Q: What does a mean-field microkinetic model on optB88-vdW//rev-vdW-DF2 (worse than guessing on published processes) give for thermal ALD of Ir on Ir(100) from Ir(EtCp)(chd), then NH3 (doses: 10 Pa for 2 s then 100 Pa for 10 s, with 5 s purges, chd: 1,3-cyclohexadiene) (remark: this model missed its lab check; the model has no sink for the precursor's carbon, so any that stays limits growth; self-limited growth)?
A: The net growth per cycle (GPC) of Ir at 400 °C is 0.90 atoms/nm².